* Mg3Ni2IrIn3 (P-62m): r2SCAN average volume per atom 17.0 A^3/atom
* monoclinic In₃ZrS₆ (indium zirconium sulfide) (P2₁/m): r2SCAN average volume per atom 23.6 A^3/atom
* triclinic Li₂SrHfCl₈ (lithium strontium hafnium chloride) (P1̄): r2SCAN+rVV10 energy separation ΔE to the next valence band 0.13 eV
* γ-lithium metaborate: r2SCAN electron effective mass 0.54 m_e
* orthorhombic Sr-Ir-Al compound SrIrAl₄ (Cmcm): r2SCAN mean atoms-in-molecules (AIM) charge on Sr 1.26 e, mean atoms-in-molecules (AIM) charge on Ir -4.42 e, mean atoms-in-molecules (AIM) charge on Al 0.79 e
* tetragonal Y-Ga-Al compound YGa₆Al (P4/mmm): r2SCAN density of states at the Fermi level 0.36 per eV per atom
* PaCoPN (P4/nmm): HSE06 max. abs. magnetic moment per Co atom (within atomic spheres) 1.33 μ_B
* orthorhombic Y-Ni-Pt-Ga compound Y₂NiPtGa₄ (Amm2): r2SCAN formation energy from the elements -0.84 eV per atom
* orthorhombic NaBeB₃O₆ (Pna2₁): r2SCAN with spin–orbit coupling spin-splitting energy ΔE (VB) 0.00 meV, conduction-band spin splitting Δc 0.00 meV
* monoclinic NiFeS₄ (nickel iron sulfide) (P2₁/c): r2SCAN C44 92.0 GPa, C55 87.5 GPa, C66 88.0 GPa, C15 -3.6 GPa, C25 0.7 GPa, C35 -0.9 GPa
* 6H-BaTcO₃: r2SCAN electron mass m* in the basal (ab) plane 5.1 m_e, me*[001] 0.99 m_e
* orthorhombic Rb₂Pt₃US₆ (rubidium platinum uranium sulfide) (Fmmm): r2SCAN incompressibility 28 GPa
* tetragonal Ca₅Bi₃F (calcium bismuth fluoride) (I4/mcm): r2SCAN+rVV10 formation energy from the elements -1.62 eV per atom
* cubic AlMoF₆ (aluminum molybdenum fluoride) (Fm3̄m): r2SCAN+U E_above_hull 25 meV/atom, theoretical density 3.43 g cm⁻³
* monoclinic Sc₄SbAsTe₂ (P2/m): r2SCAN occupation n_5p per Te atom 4.7, band center ε_5p − EF of occupied Te states -4.10 eV
* Y3ScPd4 (Pmmm): r2SCAN average volume per atom 20.6 A^3/atom